Calculated properties

At the r2SCAN+rVV10 level, monoclinic (P21/c) ZrO<sub>2</sub> with La on 6.25% and Ti on 3.12% of cation sites and compensating vacancies on 1.56% of O sites (stress-free, Zr<sub>29</sub>La<sub>2</sub>TiO<sub>63</sub> SQS supercell, one configuration) shows an effective coordination number of La of 6.7, a mean bond length of La of 2.375 Å, an effective coordination number of Zr of 6.6, a mean bond length of Zr of 2.142 Å, an effective coordination number of Ti of 5.2 and a mean bond length of Ti of 1.964 Å.